Simulation summary

crystal  case  functional  remark  result
the gas-phase dissociative ionization e⁻ + InOCl → InO⁺ (as loosely held pieces) + Cl + 2 e⁻  -  ωB97M-V//ωB97X-D3(BJ)  not checked against measurements  thermochemical threshold at 0 K 12.01 eV
the gas-phase dissociation Co(CO)2(NO)(CNMe) → Co(CO)(NO)(CNMe) + CO  CNMe: methyl isocyanide  r2SCAN-D4//ωB97X-D3(BJ)  not checked against measurements  bond dissociation energy at 0 K 1.90 eV
a-InGaZnO4  Zn atom (bonded to 4 O; 3.71 Å from the defect) at interstitial H (charge -1; as a hydroxyl; nearest metals Ga at 2.2 Å, Zn at 2.3 Å, Ga at 2.7 Å, Ga at 2.7 Å and In at 3.0 Å)  LAK on r2SCAN geometries  such values missed their lab check; a learned potential made the glass; metals trap two of the electrons, and in HSE06 such forms are almost never as stable as charge +1  C_Q(⁶⁷Zn) -25.8 MHz
NiAl(110) (clean surface)  surface Ni atom (bonded to 6 Al and 4 Ni, and to Cl of the adsorbate; 0.2 Å below the adsorbate-free surface's top heavy atom; one of 2 alike) beside reacted Cl2 (split into 2 × Cl (on Al and Ni)), surface coverage 1.08 nm⁻²  r2SCAN on r2SCAN+rVV10 geometries  other products may be lower  ground-state partial charge on Ni from Bader analysis -1.39 e; final-state Bader charge of Ni, including the core-hole charge -0.64 e
bare Al(111)  N atom (in C6H18HfN3; bonded to 2 C and Hf; one of 2 alike) of the adsorbed product of the step Hf(NMe2)4 → Hf(NMe2)3* + NMe2*, coverage 0.91 per nm²  r2SCAN ΔSCF on r2SCAN+rVV10 geometries  its lab check passed, but had no case like this; the product may have lower forms; the hole is probably overscreened in this small cell  N 1s core-electron binding energy (CEBE) from EF on a scale anchored to one measured line 398.24 eV
Si-Si bond cleavage in Si(SiH3)F2-SiH3 (a cluster model of silicon) by NH3 in aqueous solution  associative attack at 1 molar etchant, with 3 more water molecules included explicitly  PBE0-D3(BJ)/SMD//B3LYP-D4  this method missed its lab check; the change with temperature is unreliable  log10(k_Eyring/s⁻¹) per bond at 80 °C with 1 mol/L etchant -3.0
HI adsorbed on bare cubic TaN(100), distorted  coverage 0.65 per nm², intact  vdW-DF2  the same calculation in r2SCAN+rVV10 missed its lab check; the thin slab distorts; the surface is metastable, as it has a lower form; at best metastable, as a reacted form is lower in r2SCAN+rVV10  binding energy to the surface (negative if bound) -0.35 eV
Sb on In's site beside a vacancy of Se in free-standing monolayer InSe  -  rev-vdW-DF2  -  ground-state charge for electron chemical potential at midgap 0.00 e
chlorine–cesium neutral-atom pair in isolation  energies in the center-of-mass system, collision at zero impact parameter, lowest state found  scalar-relativistic LDA  not checked against measurements  minimum interatomic separation R_min in a collision at 1 eV 1.980 Å; minimum interatomic separation R_min in a collision at 3 eV 1.900 Å; minimum interatomic separation R_min in a collision at 10 eV 1.715 Å; minimum interatomic separation R_min in a collision at 30 eV 1.456 Å; minimum interatomic separation R_min in a collision at 100 eV 1.149 Å; minimum interatomic separation R_min in a collision at 300 eV 0.855 Å
gas-phase addition pathway from MoO2I2 + NH3 to Mo(NH2O)(OH)I2  -  PW6B95-D3(BJ)//ωB97X-D3(BJ)  not checked against measurements; part of the path wasn't followed, so the barrier may be higher  enthalpy of the transition state at 298 K relative to the separated reactants for step 1 of 2 on the triplet pathway 266.5 kJ mol⁻¹
CO2(a) → CO(a) + O(a) on the Ru(0001) surface with a preadsorbed oxygen density of 9.8 atoms/nm²  surface cell area 1.02 nm²  optB88-vdW//rev-vdW-DF2  the same calculation in rev-vdW-DF2 missed its lab check on clean surfaces' barriers  activation energy (Ea) relative to the adsorbed reactant state 0.89 eV; reverse activation barrier from the separately adsorbed products 1.26 eV; energy of the activated complex relative to the reactant in the gas phase 0.61 eV
TiN(111)/o-Hf0.5Zr0.5O2/TiN(111) capacitor  O atom (bonded to 3 Ti at 2.18 to 2.25 Å and 2 Zr at 2.26 to 2.27 Å; 1.3 Å outside the electrode's outer plane that the polarization points towards) in a stack  r2SCAN ΔSCF  atoms' shifts narrowly missed their lab check; one small model of the interface; the stack's own moments are left out; the shift's zero is unsure by a few tenths of an eV  O 1s BE shift (vs. mean line in orthorhombic Hf0.5Zr0.5O2, 3–5.5 Å from the metal) -0.12 eV